Calculated properties

## polar orthorhombic (Pca21) Hf0.5Zr0.5O2 with Gd on 6.25% of the cation sites and compensating vacancies on 1.56% of the O sites, (111) film at +1% biaxial strain, one quasi-random Hf15Zr15Gd2O63 cell, single domain, axis 1 the long one and 3 along the polarization as counted from fluorite
DFT-LDA results
remark: not checked against measurements
piezoelectric constant e33: -1.39 C/m²
piezoelectric constant e31: -1.12 C/m²
piezoelectric constant e32: -1.50 C/m²
piezoelectric constant e15: -0.13 C/m²
piezoelectric constant e24: 0.75 C/m²

## wz-AlN:Zn,Si with 16.7% Zn and 16.7% Si as percentages of all cation sites, single-domain (0001) epitaxial film, +2% biaxial strain, alloy modeled by one Al32Zn8Si8N48 SQS
r²SCAN results
remark: not checked against measurements
piezoelectric constant e33: 1.49 C/m²
piezoelectric constant e31: -0.35 C/m²
piezoelectric constant e15: -0.16 C/m²
piezoelectric constant e31,f of a clamped film: -0.79 C/m²